formula & symmetry & case & functional & remark & result & measured \\
\hline
RhPdGa & No. 62 & - & r2SCAN & - & incompressibility 194 GPa & - \\
(111̄)-oriented Cu₃TiO₄ surface & No. 10 & - & r2SCAN+U & - & γ_surf 0.73 J/m² & - \\
MgZnO2 & Cmmm & - & DD-r2SCANH with spin-orbit coupling & - & energy by which the lowest direct gap exceeds the band gap with the DD-r2SCANH functional 0.00 eV & - \\
Ta₂NiPt₃ & No. 47 & neutral vacancy on the Ni sublattice (VNi), Ni-rich growth conditions & r2SCAN & - & formation energy E_f 1.83 eV & - \\
Tm₂TeO₆ & No. 150 & - & r2SCAN & - & D_calc 7.91 g/cm³; decomposition energy (negative if stable) -99 meV per atom & - \\
normal spinel ZnFe₂O₄ & - & - & HSE06 & - & calculated band gap Eg 2.42 eV & optical gap 1.9 eV (spinel, bulk) \\
ScZr₂N₃ & No. 62 & - & r2SCAN & - & D_calc 6.31 g/cm³; decomposition energy (negative if stable) 2 meV per atom; cohesive energy 7.01 eV atom⁻¹; D(EF) 0.26 per eV per atom & - \\
Mg15CdO16 & Cmmm & - & HSE06 & - & ΔEf -2.67 eV atom⁻¹ & - \\
(001)-oriented Y₃GeC surface & No. 62 & - & PBEsol & - & WF 2.39 eV & - \\
(112̄0)-oriented Ba₂SrMgTa₂O₉ surface & No. 164 & - & r2SCAN & - & γ_surf 1.24 J/m² & - \\
MoZn₄In₇Sn₄Sb₁₅Br & No. 1 & - & r2SCANh & - & maximum local magnetic moment 2.23 μB; saturation magnetisation μ_0M_s 0.03 T & - \\
(0001)-oriented CaHg₃Cd₃O₆(OH)Cl surface & No. 164 & - & HSE06, as a correction to r2SCAN+rVV10 & - & ionization energy (HSE06) 8.64 eV; HSE06 electron affinity of the most stable surface 6.29 eV & - \\
(100)-oriented Bi₄Si₃Se₁₂ surface & No. 220 & - & r2SCAN & perhaps lowered by a distortion & γ_surf 0.18 J/m² & - \\
MoO₃ & No. 15 & - & LDA & - & calculated band gap Eg 1.51 eV & MoO3 (α, orthorhombic): band gap 3.0 eV (bulk, approximate value) \\
In7As5Te3 & R3m & - & r2SCAN+rVV10 & - & rigidity modulus 23 GPa; Young modulus 60 GPa & - \\
(101)-oriented RuSi surface & No. 62 & - & r2SCAN & - & WF 5.03 eV & - \\
Sr2ZrGeO6 & R-3 & - & r2SCAN, of the electrons alone, at long wavelengths & - & refraction index 2.025; birefringence 0.008 & - \\
Ag4SnGe3P4H12I8Br4 & P1 & carriers: holes & HSE06 with spin-orbit coupling where it matters, averaged at 300 K, over all directions & - & direction-averaged hole mass from HSE06 0.53 m_0 & - \\
Cr₂ZrTe₄ & No. 12 & - & r2SCAN+rVV10 & - & incompressibility 56 GPa & - \\
Sn₃Sb₂Te₃ & No. 31 & - & HSE06 & - & calculated direct band gap 0.08 eV & - \\
(111)-oriented MnFeAl₂ surface & No. 139 & - & r2SCAN & - & WF 4.31 eV & - \\
NaNbSeS & No. 186 & - & HSE06 & - & calculated direct band gap 1.70 eV; calculated SOC-corrected band gap 1.04 eV & - \\
D03 Cu₃Al & - & Ca at infinite dilution & r2SCAN & - & enthalpy of solution of Ca substituting for Al 1.44 eV; ΔH_sol(Ca on Al site) at saturation 2.12 eV; Ca_Al defect relaxation volume ΔV_rel 12.6 Å³ & - \\
Sc₂W₃O₁₂ & No. 230 & - & r2SCAN & - & calculated direct band gap 4.63 eV & - \\